Simulation summary

1. B3As2Sb [P3m1, no. 156]: DFT-HSE06 theoretical minimum direct band gap 2.334 eV
2. CuMgAs [P63mc, no. 186]: DFT-HSE06 (remark: doubtful) theoretical minimum direct band gap 0.876 eV
3. Pt3Se4S2 [C2/m, no. 12]: r2SCAN+rVV10 (remark: doubtful: it includes the strain energy of another functional's geometry) formation energy -0.5 eV per atom
4. SrCaSnO4 [Pmc21, no. 26]: DFT-r2SCAN highest Gamma-point phonon wavenumber of the calculated cell 610.7 cm^-1, mixing energy relative to Ca2SnO4 and Sr2SnO4 in the Pbam structure 9.357 meV/atom